First-principles data

## Cu2AlFeS4 (space group I-4, no. 82)
r2SCAN+SOC results
net magnetization: 0.62 μB per atom

## MnCu5 (space group Amm2, no. 38)
r2SCAN+rVV10 results
remark: not the ground state
net magnetization: 0.70 μB per atom

## Ir3PtNi2 (space group P3m1)
vdW-DF-cx results
net magnetization: 0.25 μB per atom

## Au2MnRhS4 (space group P2), 1 + 1 superlattice
PBEsol+SOC results
net magnetization: 0.25 μB per atom